Calculated properties

According to r²SCAN+rVV10, an unsupported (010) nanosheet comprising 6 cationic layers of m-ZrO₂ (P21/c) (with 1 × (3 O replaced by 2 N) on each face per 27 Å² cell) (remark: not checked against measurements) has an absolute in-plane polar displacement of the cations with respect to the anions at mid-film of 0.027 Å. At the r²SCAN+rVV10 level, a substrate-free HfO₂ film 7 cation layers thick, cut parallel to the (100) plane of the antipolar Pbca crystal (indexed on a 10.0 × 5.2 × 5.0 Å cell, bare) (remark: not checked against measurements) shows an absolute in-plane polar displacement of the cations with respect to the anions at mid-film of 0.020 Å and an out-of-plane cation–anion polar displacement magnitude δ_⊥ at the film center of 0.001 Å.